DFT results

crystal, system, theory, remark, nickel-oxygen distance in the activated complex (bond being broken) [angstrom], "Q_ads^TS (Bader, net) [e]", ΔZPE‡ (forward) [eV]
reaction NiO(tmeda)* → Ni(tmeda)* + O* on Ni(111), tmeda: tetramethylethylenediamine, rev-vdW-DF2, the saddle has no imaginary mode on a rigid slab, 2.33, -0.26, -0.03
the reaction Ni(acac)2* → Ni(acac)* + acac* on Al/Ni-terminated NiAl(110) precovered with 11.0 H per nm², "1.64 nm² cell, acac: acetylacetonate", rev-vdW-DF2, the saddle has no imaginary mode on a rigid slab; DFT didn't follow the whole path; the saddle is mainly another motion than the bond's breaking, 1.99, -1.47, -0.04